Computed values

Te2O3F2 [P-1]
functional: r2SCAN+D3(BJ)
onset of strong absorption (10 per μm): 4.170 eV
reflectance at 589 nm: 13.32 %
refractive index at 589 nm: 2.150
extinction coefficient at 589 nm: 0.000
refractive index at 193 nm: 2.113
extinction coefficient at 193 nm: 0.977